- AlCu2GaO4 in P-3m1: GGA-PBEsol (remark: without LO-TO splitting) highest zone-center phonon 775 cm⁻¹